Calculated properties

At the DFT-HSE06 level, Ag₅SiO₄ in Pnnm, orthorhombic shows an atomic volume of 14.5 Å³/atom.

According to DFT-r2SCAN, NaFeN in P6₃mc, hexagonal has a ρ_calc of 3.61 g/cm³, an E_hull (compound itself excluded from the hull) of 70 meV per atom and a cohesive energy per atom of 3.66 eV atom⁻¹.

According to DFT-r2SCAN, the (112) surface of Hf3Tl in I4/mmm has a surface energy of 1.66 J/m^2.

At the r2SCAN0 level, LuYO₃ in P6₃/mmc, hexagonal shows an atomic volume of 14.5 Å³/atom.

At the DFT-r2SCAN level, Cs2ZnZrSe4 in Fddd shows a shear elastic modulus of 7 GPa and a Young's modulus of 17 GPa.

According to r2SCAN+rVV10, Zr₆CuO in P1̄, triclinic has a shear elastic modulus of 55 GPa and a Young's modulus of 143 GPa.

At the DFT-r2SCAN level, Pd₇Cu in Fm3̄m, cubic shows a ρ_calc of 11.53 g/cm³, an E_hull (compound itself excluded from the hull) of 0 meV per atom, a cohesive energy per atom of 4.10 eV atom⁻¹ and a DOS at the Fermi level of 1.20 per eV per atom.

At the DFT-HSE06 level, CaIr₂O₆ in P3̄1m, trigonal shows an atomic volume of 12.9 Å³/atom.

According to DFT-r2SCAN, the (110) surface of B2 ScAg in Pm-3m has a surface energy of 1.26 J/m^2.

At the r2SCAN+D4 level, Y₃C in R3̄m, rhombohedral shows a formation energy from the elements of -0.26 eV atom⁻¹.

At the r2SCAN+rVV10 level, the (001) facet of Al₂GeS in I4̄2d, tetragonal shows a surface energy of 1.10 J/m^2.

At the DFT-HSE06 level, Ba₃In₂O₆ in I4/mmm, tetragonal shows a computed minimum direct band gap of 2.86 eV.

According to r2SCAN+rVV10, Cu₂CdSiSeS₃ in Cm, monoclinic has a computed electronic band gap of 1.27 eV.

At the r2SCAN+rVV10 level, stannite copper magnesium tin selenide shows a ρ_calc of 5.13 g/cm³, an E_hull (compound itself excluded from the hull) of 29 meV per atom and a cohesive energy per atom of 3.65 eV atom⁻¹. Measurements on it find a density of 5.197 g/cm³ (tetragonal, X-ray density).

According to DFT-r2SCAN, 3R-AgScO₂ has an atomic volume of 13.8 Å³/atom.

According to DFT-r2SCAN, the (101) facet of Lu₂Te₄O₁₁ in C2/c, monoclinic (against: InP) has an E_vac − E_VBM (semilocal DFT) of 5.87 eV and an electron affinity E_ea calculated with a semilocal XC functional of 2.00 eV.